When Gd3NiAlS7 (P6_3) (at 300 kelvin) is calculated with r2SCAN meta-GGA, the ω at 50% κ_ph accumulation is 35 cm-1 and the ω at 90% κ_ph accumulation is 82 cm-1.